vdW-DF2 run on TiVCrMn in P4mm, #99, (110)-oriented surface, 4.1 Å film (remark: doubtful: the cells may be in different spin or electronic states, so their differences needn't come from the stated change) finished: work function Φ = 3.82 eV
r2SCAN meta-GGA run on L21 Ni2MnSn, (110)-oriented surface, 4.2 Å film (remark: doubtful) finished: work function Φ = 4.43 eV
r2SCAN meta-GGA run on Ti2CO in I4_1/amd, #141, (110)-oriented surface, 9.0 Å film finished: work function Φ = 3.04 eV
mBEEF run on AgBrCl in Cm, #8, sheet, 1 layer (remark: doubtful) finished: work function Φ = 6.65 eV